Simulation summary

compound	space group	functional	remark	formation energy per atom [eV atom⁻¹]	measured
AlAuNb	P-6m2	r2SCAN+rVV10	-	-0.29	-
ScSnZn2	P4/mmm	SOGGA	-	-0.44	-
Bi3Cd2CsMg2	P4mm	PBEsol	-	-0.24	-
As2BaCdCu	I-4m2	r2SCAN	-	-0.61	-
MgCdPb4S2Se4	Cm	PET-MAD-S 1.6 (machine-learned potential)	-	-0.81	-
PtSiZr	Pnma	LDA	doubtful: it includes the strain energy of another functional's geometry	-1.22	-
AuZn5	P-62m	PBEsol	-	-0.12	-
RhNiSi4	R-3m	LDA	-	-0.52	-
LaCuSnS3	Ama2	WC	doubtful: it includes the strain energy of another functional's geometry	-1.11	-
GaO3PSr3	P6_3/mmc	BLYP+D3(BJ)	doubtful: it includes the strain energy of another functional's geometry	-2.18	-
CNNbW	I4_1md	r2SCAN+SOC	-	-0.36	-
MoS3SeTa	P3m1	LDA	-	-1.02	-
AlGaIn2N3P	Cm	HSE06	-	-0.24	-
MgCdO2	R-3m	PBEsol	-	-1.87	-
Be5Zr	P6/mmm	rMS-RPBEl	-	-0.24	-
AlCo6Cu3W2	I4mm	r2SCAN	doubtful	0.11	-
InSe3Y	P3m1	r2SCAN+D3(BJ)	-	-1.42	-
CHfV	Fmmm	PBEsol	-	-0.15	-
Y2S3	P-3m1	SevenNet-0 (machine-learned potential)	-	-2.00	Y2S3 (P21/m): formation enthalpy = -1180 kJ/mol, or -2.446 eV/atom (298 K)
ordered Rb2Se0.5Te0.5	R-3m	r2SCAN+D3(BJ)	-	-1.24	-
Au3Sn4	C2/m	PBEsol	-	-0.19	-
ordered NaCd0.5Zn1.5Al0.5Ga0.5S4	P1	HSE06	-	-1.05	-
Al2Ga3InP6	Cm	r2SCAN+SOC	-	-0.56	-
PtSiS3	C2/m	HSE06	doubtful: it includes the strain energy of another functional's geometry	-0.67	-